First-principles data

Crystal  Space group  Case  Method  Remark  Result
cubic ordered ZnSe0.25S0.75  #215  Si_i, atomically ordered alloy  DD-RSH-CAM  a lower state may be missing; the guest may have taken a host atom's site; this method missed its lab check  transition level (4+/2+) above Ev 1.41 eV; transition level (4+/2+) below Ec 2.30 eV
interstitially incorporated Co in amorphous Na2Si2O5  -  averaged over the lowest-energy site in each cell  PBEsol on r2SCAN geometries  not checked against measurements; a learned potential made the glass  double donor level (2+/+) above Ev 1.88 eV; donor level (+/0) above Ev 2.58 eV; acceptor level (0/-) above Ev 3.63 eV
one additional Co atom in an amorphous SiO2 network carrying one OH group per six Si atoms  -  averaged over the lowest-energy site in each cell  HSE06 on r2SCAN geometries  not checked against measurements; the glass is a bond-switching model; charge or spin leaves the guest in some cells; an electronic state is unsure; inside a band  triple donor level (3+/2+) above Ev -1.05 eV
ordered Hf0.5Zr0.5O2  #4  Ag_i, atomically ordered alloy  G0W0@r2SCAN + r2SCAN relaxation energies  a lower state may be missing; less sure for a partly filled d or f shell; the carriers may be the host's own; the host's gap may be too narrow; the guest may have taken a host atom's site; not converged with the cell's size; not checked against measurements  transition level (+/-) above Ev 4.40 eV
rock-salt PbSe  Fm-3m  Ag on Pb's site  r2SCAN+rVV10 with HSE06 band edges + a hydrogenic model with r2SCAN's band mass  spin-orbit coupling matters here, and is left out; less sure for a partly filled d or f shell; this method missed its lab check  acceptor level (0/-) above Ev 0.00 eV; acceptor level (0/-) below Ec 0.72 eV
tetragonal TiSrO3  -  Au_Ti, μ_tot(q = +1) = 0 μB, μ_tot(q = 0) = 1 μB  HSE06 hybrid DFT  one charge is never the lowest (negative U); depends on the cell's size; may include a distortion of the host itself  donor level (+/0) above Ev 1.94 eV; donor level (+/0) below Ec 1.41 eV
diamond cubic Si  Fd-3m  Au on Si's site next to interstitial Li, net spin 2 μB at charge 0 and 1 μB at charge -1  DD-r2SCAN  the spin is unsure  acceptor level (0/-) above Ev 0.74 eV; acceptor level (0/-) below Ec 0.41 eV
m-ZrO2  -  Cl_O-Si_Zr, lowest-energy structure taken separately for each charge  r2SCAN meta-GGA  not checked against measurements  transition level (+/-) above Ev 4.10 eV; rate of change with pressure of ET − EV for the (+1/-1) level 5 meV/GPa; linear pressure coefficient of E_CBM − ε(+1/-1) -4 meV/GPa